Computed values

crystal	space group	case	method	remark	result
Au2Al	Cmc21	(110) surface, 9.6 Å film	DFT (r2SCAN)	-	mean distance to the closest neighbouring atom 2.563 Å; film thickness (nucleus to nucleus) 8.978 Å; minimum nearest-neighbour distance 2.480 Å
cubic Sn₃U	Pm3̄m, No. 221	(111) face, 7.9 Å film	DFT (PBEsol)	not the ground state; doubtful	mean distance to the closest neighbouring atom 3.137 Å; film thickness (nucleus to nucleus) 5.566 Å; minimum nearest-neighbour distance 3.068 Å
Ta	Im-3m	(001) surface, 11.5 Å film	DFT (r2SCAN)	-	mean distance to the closest neighbouring atom 2.801 Å; film thickness (nucleus to nucleus) 9.596 Å; minimum nearest-neighbour distance 2.749 Å
orthorhombic FeNbGe	Pnma, No. 62	(010) face, 7.6 Å film	DFT (r2SCAN)	-	mean distance to the closest neighbouring atom 2.454 Å; film thickness (nucleus to nucleus) 6.383 Å; minimum nearest-neighbour distance 2.338 Å
VTiO₄	-	thin film exposing the (110) face, about 14 Å thick ({112} on the underlying tetragonal axes), with Se for the outermost O	DFT (PBEsol)	-	mean distance to the closest neighbouring atom 1.877 Å; thickness between the outermost atoms 14.83 Å; shortest interatomic distance between a substituted site and the remainder of the film 2.252 Å
triclinic CuMg₂As₂O₈	P1̄, No. 2	(001) face, 6.2 Å film	hybrid DFT (HSE06)	-	mean distance to the closest neighbouring atom 1.739 Å; film thickness (nucleus to nucleus) 4.693 Å; minimum nearest-neighbour distance 1.653 Å
monoclinic Al₆AuPd₅	P2/m, No. 10	(001) face, 19.5 Å film	DFT (r2SCAN)	-	mean distance to the closest neighbouring atom 2.606 Å; film thickness (nucleus to nucleus) 17.59 Å; minimum nearest-neighbour distance 2.519 Å
trigonal LuLiSTe	P3m1, No. 156	(112̄0) face, 8.2 Å film	hybrid DFT (HSE06)	-	mean distance to the closest neighbouring atom 2.528 Å; film thickness (nucleus to nucleus) 6.832 Å; minimum nearest-neighbour distance 2.344 Å
SrGa6	P4/nbm	(101) surface, 9.5 Å film	DFT (PBEsol)	-	mean distance to the closest neighbouring atom 2.697 Å; film thickness (nucleus to nucleus) 9.554 Å; minimum nearest-neighbour distance 2.571 Å
Ti5Ru	P63/mmc	(10-10) surface, 9.4 Å film	DFT (r2SCAN)	-	mean distance to the closest neighbouring atom 2.565 Å; film thickness (nucleus to nucleus) 7.967 Å; minimum nearest-neighbour distance 2.453 Å
K3WS4	I-43m	(001) surface, 11.4 Å film	DFT (r2SCAN)	-	mean distance to the closest neighbouring atom 2.568 Å; film thickness (nucleus to nucleus) 10.10 Å; minimum nearest-neighbour distance 2.223 Å
Fe2Pd8Al	C2/m	(001) surface, 11.6 Å film	DFT (PBEsol)	-	mean distance to the closest neighbouring atom 2.584 Å; film thickness (nucleus to nucleus) 10.82 Å; minimum nearest-neighbour distance 2.467 Å